a free-standing (101) film of 8 cation layers cut from polar orthorhombic (Pca21) Hf0.5Zr0.5O2, polar axis c, Hf and Zr in alternate planes, at -3% biaxial strain, with 1 × (OH⁻ added on the positive face and H⁺ added on the negative face) per 35 Å² cell | r2SCAN+rVV10 (remark: not checked against measurements) | fraction of the bulk polar displacement present at the slab centre, along the bulk polar direction: 110 % | magnitude of the in-plane cation–anion polar displacement at the film center: 0.241 Å | surface-normal component of the polar displacement at mid-thickness (cations vs. anions, toward the positive face): 0.243 Å
freestanding ZrO₂ membrane with (111) faces and 5 cation layers, derived from the polar oIII polymorph (Pca2_1), polar axis along c, under +1.5% biaxial strain, 1 OH⁻ adsorbed on the positive surface and 1 H⁺ on the negative surface per 47 Å² cell | r2SCAN+rVV10 (remark: not checked against measurements) | fraction of the bulk polar displacement present at the slab centre, along the bulk polar direction: 106 % | magnitude of the in-plane cation–anion polar displacement at the film center: 0.231 Å | surface-normal component of the polar displacement at mid-thickness (cations vs. anions, toward the positive face): 0.172 Å
self-supporting (110)-cut sheet of orthorhombic HfO₂ (polar space group Pmn2_1, No. 31) made up of 3 layers of cations, indices defined for lattice constants 3.4, 5.1, 3.8 Å, nothing adsorbed | r2SCAN+rVV10 (remark: not checked against measurements) | fraction of the bulk polar displacement present at the slab centre, along the bulk polar direction: 104 % | magnitude of the in-plane cation–anion polar displacement at the film center: 0.327 Å | mid-film cation–anion polar displacement (out-of-plane magnitude): 0.000 Å